Computed values

CH3CCHC(CH2)O adsorbed on Mo(321) by rev-vdW-DF2 (remark: this method missed its lab check) → formation energy taking CH$_4$(g), H$_2$O(g) and H$_2$(g) as reference states 2.59 eV